Computed values

r2SCANh gives Hf₆Al₁₂ScLa₆Ca₆SbO₄₈ in R3̄ a calculated band gap Eg of 3.21 eV.